First-principles data

compound; symmetry; system; method; remark; highest phonon wavenumber at q = 0 (without LO–TO splitting) [cm⁻¹]
Cd9Li; P4/mmm; -; MACE-MPA-0 (machine-learned potential); without LO-TO splitting; 293
Zr2PtRuSi2; Pmn21; -; r2SCAN; without LO-TO splitting; 384
Pd3In; Pm-3m; -; PBEsol; without LO-TO splitting; 205
MgInZr8Ag2; I4/mmm; -; PBEsol; "doubtful: it relaxed to a cell whose proportions differ from the given one's by over 8%; without LO-TO splitting"; 245
Hf2InN; P63/mmc; +3% biaxial strain in the (11-20) plane, other dimensions held; PET-MAD-S 1.6 (machine-learned potential); without LO-TO splitting; 511
La6Zn4AlSn; I4/mmm; -; SevenNet-l3i5 (machine-learned potential); without LO-TO splitting; 180
ordered RbLiCdSe1.5S0.5; C2; -; PBEsol; without LO-TO splitting; 345
ordered Zr0.5Ti0.5Te2; P2/m; -; r²SCAN+D3(BJ); without LO-TO splitting; 250
MgMo4AlC2; P-6m2; -; PBEsol; without LO-TO splitting; 652
C40 vanadium disilicide; -; (11-20) biaxial strain, ε = +1%; PBEsol; without LO-TO splitting; 412
Nb3AsN; Pm-3m; -; MACE-MPA-0 (machine-learned potential); without LO-TO splitting; 562
ScSeF; C2/m; (001) biaxial strain, ε = +2.25%; rVV10; without LO-TO splitting; 364